Compound & System & Method & SiF height at 101.8 fs relative to its initial position [Å] & SiF height at 128.8 fs relative to its initial position [Å] \\
\hline
(100) face of silicon, 2×1 reconstructed and covered with one hydrogen per dimer atom, after 1.7 hydrogen atoms per square nanometer are swapped for fluorine & recoil ejection of SiF from the surface, 8.683 eV of recoil energy imparted along the outward normal to the entire SiF moiety, attached via 3 Si–Si bonds with its Si lying 1.51 Å beneath the topmost atom, 1.18 nm² simulation cell, 0 K, single run & r2SCAN molecular dynamics & 3.52 & 4.02 \\